1. La5Au (P4/mmm): SevenNet-0 (machine-learned potential) shear modulus (Hill average) 4.84 GPa, Young's modulus (Hill average) 13.86 GPa, elastic constant C11 44.65 GPa, elastic constant C12 31.68 GPa, elastic constant C13 28.77 GPa, elastic constant C33 34.92 GPa
2. Ag₈As (I4/mmm), gold substitutional on silver (next to 10 Ag and 2 As), 1 out of 24: SevenNet-l3i5 (machine-learned potential) substitution energy -0.11 eV